1. an Al vacancy near the interface of SiO2 on the polar faces of Al0.25Ga0.75N, 3.9 Å into the Al0.25Ga0.75N from interface 2, the N face, (000-1), of Al0.25Ga0.75N against SiO2, at a site bonded to 4 N: r²SCAN (remark: one site in one model; a metastable level in HSE06; the defect moves or rebonds away from this site; not converged with the cell's size; a broken-symmetry spin state; the same calculation in HSE06 missed its lab check) defect transition level (+2/+1) above E$_{V}$ of Al$_{0.25}$Ga$_{0.75}$N 0.17 eV
2. silicon dangling bond bonded to three N with P substituted for the silicon atom, near the interface of Si$_{3}$N$_{4}$ on the polar faces of Al$_{0.25}$Ga$_{0.75}$N, 5.1 Å from the N-face Al$_{0.25}$Ga$_{0.75}$N (000-1) interface (interface 2) into the amorphous Si$_{3}$N$_{4}$: HSE06 (remark: one site in one model; a metastable level; the defect moves or rebonds away from this site; a nearby site is lower; a lower state of another sort isn't counted; this method missed its lab check) defect transition level (+2/+1) above E$_{V}$ of Al$_{0.25}$Ga$_{0.75}$N 1.43 eV
3. N replacing O near the interface between an Al$_{2}$O$_{3}$ overlayer and Al$_{0.25}$Ga$_{0.75}$N(0001), 1.0 Å inside the amorphous Al$_{2}$O$_{3}$ from interface 1, where it meets the Ga face (0001) of Al$_{0.25}$Ga$_{0.75}$N, site with bonds to 2 Al and 1 Ga: HISS (remark: one site in one model; includes a wider rearrangement of the stack; not converged with the cell's size; the same calculation in HSE06 missed its lab check) defect transition level (+2/0) above E$_{V}$ of Al$_{0.25}$Ga$_{0.75}$N 1.60 eV